DFT results

1. YSc2In2N5 (space group #44): GGA-PBEsol longest In–neighbour distance in the first coordination sphere 2.393 angstrom
2. In2AsSb (space group #21), uniaxial strain ∥ [100]: -1.5%: GGA-PBE longest In–neighbour distance in the first coordination sphere 3.137 angstrom, mean transverse strain ε_trans 0.420 %
3. Cu2InGaO4 (space group #10), uniaxial strain ∥ [100]: -3%: LDA longest In–neighbour distance in the first coordination sphere 2.132 angstrom, mean transverse strain ε_trans 0.827 %
4. In2NAs (space group #31), (001)-plane biaxial strain: +3.6%: GGA-PBE longest In–neighbour distance in the first coordination sphere 2.332 angstrom, out-of-plane strain normal to (001) -2.746 %
5. AuAg7InSn (space group #6), uniaxial strain ∥ [001]: +0.8%: r²SCAN longest In–neighbour distance in the first coordination sphere 3.135 angstrom, mean transverse strain ε_trans -0.296 %
6. ScCu2InO4 (space group #12), (001)-plane biaxial strain: -3%: LDA longest In–neighbour distance in the first coordination sphere 2.188 angstrom
7. In3GaP4 (space group #25), (001)-plane biaxial strain: +1.5%: GGA-PBEsol longest In–neighbour distance in the first coordination sphere 2.570 angstrom, out-of-plane strain normal to (001) -1.610 %
8. GaIn3O6 (space group #8), (001)-plane biaxial strain: +1.6%: GGA-PBE longest In–neighbour distance in the first coordination sphere 2.524 angstrom, out-of-plane strain normal to (001) -0.719 %
9. InAlSb2 (space group #31), (100)-plane biaxial strain: +0.75%: GGA-PBEsol longest In–neighbour distance in the first coordination sphere 2.833 angstrom, out-of-plane strain normal to (100) -0.510 %
10. In3GaAs4 (space group #38), P = 2 GPa: GGA-PBE longest In–neighbour distance in the first coordination sphere 2.664 angstrom, ΔV/V -3.559 %
11. In3AlAs4 (space group #8), uniaxial strain ∥ [100]: -1%: GGA-PBE longest In–neighbour distance in the first coordination sphere 2.698 angstrom, mean transverse strain ε_trans 0.220 %
12. Cu2In3 (space group #12), P = 5 GPa: r²SCAN longest In–neighbour distance in the first coordination sphere 2.716 angstrom, ΔV/V -6.323 %